Simulation summary

## sodium gadolinium fluoride (NaGdF4) (I41/amd, No. 141)
r2SCAN+SOC results
gadolinium orbital moment m_orb for S ∥ c: 0.015 μ_B
local orbital moment on Gd for spin quantisation along the a axis: 0.015 μ_B

## Na2MnZr2S6 (C2/m)
r2SCAN+SOC results
manganese orbital moment m_orb for the [0.57 1 0.04] spin direction: 0.004 μ_B
manganese orbital moment m_orb for the [1 −0.15 0.60] spin direction: 0.005 μ_B